Calculated properties

r²SCAN predicts that monoclinic AgHoSe₂ [No. 14] has a formation enthalpy of -1.34 eV/atom.
r²SCAN predicts that cubic Co₃NiSi₂V₂ [No. 224] has a net magnetic moment μ of 0.55 μB/atom.
r²SCAN gives tetragonal Li₂RaS₄Sn [No. 121] a volume per atom of 25.0 Å^3/atom.
r²SCAN predicts that tetragonal GaH₂Mg₂Ni₃ [No. 123] has a volume per atom of 10.8 Å^3/atom.
PBE predicts that ZrCo5 [F-43m] has a largest local moment of 1.72 μ_B, a saturation magnetic polarisation Js of 1.02 T, an absolute value of the spin polarization at EF of 69 % and an energy of the lowest non-ferromagnetic order relative to the ferromagnetic state of 102 meV per magnetic atom.
r²SCAN+U predicts that CoFeCl4 [Imma] has a density ρ of 3.22 g/cc and an energy above the convex hull of competing phases of 8 meV per atom.
r²SCAN gives ThFeNi2Pt2 [Pmma] a volume per atom of 16.0 Å^3/atom.
Experiment gives ReO2 (Pbcn) a density of 11.4 g/cm³ (orthorhombic, 298 K). PBE gives orthorhombic rhenium dioxide [No. 60] a density ρ of 11.39 g/cc, an energy above the convex hull of competing phases of 24 meV per atom, a cohesive energy of 6.16 eV/atom and a Fermi-level density of states of 0.32 per eV per atom.
r²SCAN+D4 predicts that monoclinic (CH₃OF)(HCl) [No. 4] has a volume per atom of 11.3 Å^3/atom.
r²SCAN gives rhombohedral Ba₂BiH [No. 166] a net magnetic moment μ of 0.00 μB/atom.
r²SCAN gives tetragonal Ba₂Bi₂CaMn₂O₂ [No. 139] a net magnetic moment μ of 0.00 μB/atom.
r²SCAN predicts that Li2BeSiO4 [Pc] has a formation enthalpy of -2.83 eV/atom.